compound, system, theory, remark, d_min(C–F) [angstrom], longest C–F bond [angstrom], bonded C–C distance [angstrom], r(C_ads–O_surf) [angstrom], height above the topmost non-hydrogen atom of the adsorbate-free surface [angstrom]
bare m-HfO₂(001) surface, "C atom (bonded to 2 F and C, and to O of the surface) of intact adsorbed hexafluorobutadiene, at a coverage of 0.95/nm²", r2SCAN+rVV10, "the surface is metastable, as it has a lower form; at best metastable, as a reacted form is lower; a bond of the surface opens", 1.34, 1.48, 1.51, 1.33, 1.0